Calculated properties

Q: What does r2SCAN give for a C–H defect pair (C_O–H_i) in β-Ga2O3 (charge state +1, at the O site coordinated by 3 Ga at 1.84–1.94 Å) (remark: such values missed their lab check, which had only other elements)?
A: The ΔEB(Ga 2p) w.r.t. perfect bulk (initial-state approx., 1 atom, 1.4 Å from defect center) is 0.45 eV, the ΔEB(Ga 2p) w.r.t. perfect bulk (initial-state approx., 1 atom, 2.2 Å from defect center) is 0.97 eV, the initial-state Ga 2p BE shift vs. pristine bulk (one atom at 2.7 Å from the defect center, lower-valued of 2 distinct environments there) is 0.06 eV, the initial-state Ga 2p core-level binding energy shift relative to the pristine crystal for an atom 2.7 Å from the defect center (higher value of 2 inequivalent site types at that distance) is 0.49 eV, the initial-state Ga 2p BE shift vs. pristine bulk (one atom at 3.2 Å from the defect center, lower-valued of 2 distinct environments there) is 0.44 eV and the initial-state Ga 2p core-level binding energy shift relative to the pristine crystal for an atom 3.2 Å from the defect center (higher value of 2 inequivalent site types at that distance) is 0.62 eV.

Q: What does r2SCAN give for Sb on Ga's site in wurtzite GaN in P63mc (charge 0) (remark: such values missed their lab check, which had only other elements)?
A: The mean Ga 2p BE shift vs. defect-free bulk in the initial-state approximation (3 atoms 3.2 Å from the defect centre, lower-valued of 2 groups at this distance) is -0.15 eV, the mean Ga 2p BE shift vs. defect-free bulk in the initial-state approximation (6 atoms 3.2 Å from the defect centre, higher-valued of 2 groups at this distance) is 0.21 eV, the initial-state Ga 2p core-level binding-energy shift relative to the perfect crystal, averaged over 2 atoms 3.4 Å from the defect center is 0.11 eV and the ΔEB(Ga 2p) w.r.t. perfect bulk (initial-state approx., 1 atom, 4.9 Å from defect center) is -0.42 eV.